Q: What does HSE give for Ca4Au3Sb [I4/mmm]?
A: The calculated E_gap is 0.00 eV.

Task: estimate the GGA-PBEsol result for AgF6Rh [R-3].
Answer: density of electronic states g(E) within roughly 0.2 eV on either side of the Fermi level 0.681 states/eV per atom, near-EF spin polarization -72.79 % and largest single-site spin moment (m_max) 0.898 Bohr magnetons